First-principles data

With r²SCAN, we obtain for an O atom (bonded to 3 Ga; 3.91 Å from the defect) at an O vacancy (charge +2; the missing O was bonded to 3 Ga; nearest metals Ga at 1.9 Å, Ga at 2.2 Å, Ga at 2.9 Å, Ga at 3.0 Å and Ga at 3.2 Å) in Ga2O3 in the amorphous state (remark: such values missed their lab check; a learned potential made the glass; includes a lasting rearrangement of the glass) an oxygen-17 quadrupolar coupling C_Q of 5.79 MHz and a η (EFG) of 0.48. Calculations on Ti substituting for Zr paired with C substituting for O in monoclinic ZrO2 (charge +1, spin 1/2, on the O site with 3 Zr at a mean 2.09 Å, about C1 symmetry, nucleus: C with 1 O at 1.37 Å, 1 Ti at 1.97 Å and 2 Zr at 2.39 to 2.69 Å, part of the defect and with the most spin) with HSE (remark: this charge is never the stable one) yield an isotropic ¹³C hyperfine coupling constant of 59.3 MHz, a dipolar part of the ¹³C hyperfine interaction, (A∥ − A_iso)/2 of 52.9 MHz, a site spin magnetisation (Voronoi-cell integration) of 0.604 electrons, a s contribution to the site's PAW-sphere spin magnetisation of 0.019 electrons and a l = 1 component of the spin population in the atom's PAW sphere of 0.295 electrons. Calculations on an O atom (neighbours Zn at 2.03 Å (which has 4 O), In at 2.12 Å (6 O), In at 2.12 Å (5 O), In at 2.54 Å (5 O)) in amorphous In-Zn mixed oxide with a molar In-to-Zn ratio of 1:1 (melt-quench model no. 5, without defects, 1 eV smearing, energy calibration from the experimental ZnO peak position) with r2SCAN with a full core hole (remark: not checked against measurements; a learned potential made the glass) yield a cross section at the 1st of 3 maxima in the O K-edge NEXAFS spectrum of 0.94 Mb, an absolute height of the 2nd of 3 peaks in the oxygen K-edge absorption spectrum of 0.80 Mb and a photoabsorption cross-section σ at the 3rd of 3 O K-edge peaks of 0.44 Mb. Calculations on an N atom (bonded to 1 Si at 1.87 Å, 1 Al at 1.90 Å and 2 Ga at 1.96 to 1.98 Å; 0.0 Å from the defect's centre; 0.7 Å into the Al0.25Ga0.75N from the interface at the N face (000-1) of Al0.25Ga0.75N) at an N dangling bond (backed by two Ga and one Al) (charge -1; 0.7 Å into the Al0.25Ga0.75N from the interface at the N face (000-1) of Al0.25Ga0.75N) in a stack of Si3N4/Al0.25Ga0.75N stack with interfaces on the polar Al0.25Ga0.75N faces with HSE06 ΔSCF (remark: atoms' shifts narrowly missed their lab check; one small model of the interface; the defect has rebonded away from its first site) yield a N 1s core-level shift relative to the same atom in the defect-free structure of -0.86 eV. Calculations on the elementary step CH2CF2* + * → CHCF2* + H* on Rh(100) with r2SCAN+rVV10//rev-vdW-DF2 (remark: not checked against measurements) yield a ΔE_rxn (species adsorbed separately) of -0.13 eV. With r2SCAN molecular dynamics, we obtain for the recoil ejection of SiCl from the surface of Si0.5Ge0.5(100)-(2×1), with one H on each dimer atom, then modified (added HCl: 0.8 per nm²) (kick along the outward normal to the group SiCl as a whole, which has 1 Si-Si and 2 Si-Ge bonds to the surface and whose Si lies 1.93 Å below the highest atom, 1.22 nm² cell at 0 K) (remark: not checked against measurements; a weaker kick sends it skimming sideways, and might free it in the end; the threshold for a recoil of one of its atoms alone could be quite different) a recoil energy threshold of 8.53 eV and a ratio of threshold recoil energy to frozen-atom removal energy of 1.41. Calculations on Pt on Mg's site in MgZnSe2 (P-4m2) (an ordered alloy) with HSE (remark: spin-orbit coupling matters here, and is left out; less sure for a partly filled d or f shell; the host's gap may be too narrow) yield a (+/0) donor level above the valence band of 0.84 eV, a (+/0) donor level below the conduction band of 2.10 eV, a (0/−) acceptor level above the valence band of 1.91 eV and a (0/−) acceptor level below the conduction band of 1.03 eV. Calculations on H at an interstitial site paired with a B monovacancy in cubic BN (charge -1, spin 1/2, about Cs symmetry, nucleus: N with 3 B at 1.48 to 1.50 Å, 2.77 Å from the atom with the most spin, mean of 2 alike) with HSE yield a l = 1 component of the spin population in the atom's PAW sphere of 0.056 electrons. Calculations on the gas-phase protolysis Ru(CH3)Cp(CO)2 + CH3OH → Ru(CH3O)(CH3)(CO)2 + CpH with transition-state theory with Eckart tunneling on PBE0-D3(BJ)//ωB97X-D3(BJ) (remark: the same calculation in ωB97M-V missed its lab check on rates) yield a log10(k∞/cm³ molecule⁻¹ s⁻¹) at 100 °C of -31.8, a log10(k∞/cm³ molecule⁻¹ s⁻¹) at 200 °C of -27.7, a log10(k∞/cm³ molecule⁻¹ s⁻¹) at 300 °C of -25.3 and a log10(k∞/cm³ molecule⁻¹ s⁻¹) at 400 °C of -23.6. Calculations on the reaction P-O + CH3OH → P-OCH3 + H-O of one molecule with one P-O bond in borophosphosilicate glass with three B and two P to 14 Si (modelled as Si28B6P4O75) (at one 1.57 Å bond picked as typical, with the attacked P bonded to 4 O, and the leaving O to 1 P and 1 Si at an angle of 123° to the bond) with r2SCAN on r2SCAN+rVV10 geometries (remark: the same calculation in r2SCAN+rVV10 missed its lab check on reaction energies; the glass is a bond-switching model) yield a ΔEr with respect to the isolated gas molecule and the empty glass host (exothermic if < 0) of 0.32 eV. Calculations on H on O's site (1.8 Å into the monoclinic HfO2(010) from the electrode's outer plane; nearest its centre are H at 0.0 Å, Mo at 1.8 Å and Hf at 2.0 Å) in a stack of m-HfO2(010) sandwiched by Mo(110) electrodes with PBEsol on r2SCAN geometries (remark: atoms' shifts narrowly missed their lab check; one small model of the interface; atoms move off their sites) yield a defect-induced initial-state Mo 3d CLS of a single atom at 3.5 Å from the centre of the defect of -0.05 eV, a defect-induced initial-state Hf 4f CLS of a single atom at 3.5 Å from the centre of the defect of -0.07 eV, a defect-induced initial-state O 1s CLS of a single atom at 3.5 Å from the centre of the defect of 0.00 eV and a defect-induced initial-state Hf 4f CLS of a single atom at 3.6 Å from the centre of the defect of 0.04 eV. Calculations on the reaction SiH4* → SiH3* + H* on Si-terminated NiSi2(111) precovered with 7.8 CO per nm² (cell cross-section 1.15 nm^2) with r2SCAN+rVV10//rev-vdW-DF2 (remark: the same calculation in rev-vdW-DF2 missed its lab check on clean surfaces' barriers; the layer has a lower arrangement that the search missed; counts from the reactant's rearranged layer; the top may be too high, as its layer is in a higher form than the reactant's; the layer is metastable; only an estimate, as no saddle converged) yield a TS energy vs. gas-phase reactant of 0.42 eV.